Simulation summary

Calculations on the band of the Ge-Si stretch of SiH3 bonded to Ge (mixed with the motion of the slab's own bonds; one mode per cell) at the reacting site after the step SiH3Cl(g) → SiH3* + Cl* (at neighbouring atoms of two dimers in one row (bare Ge and bare Ge)) on otherwise H-covered Si(001)-2×1 (2.4 nm² cell) with r2SCAN+rVV10 (remark: the product may have lower forms) yield an average interatomic distance in the bonds that stretch of 2.377 Å and a longitudinal Cartesian force constant between the bonded atoms of 8.5 eV/Å².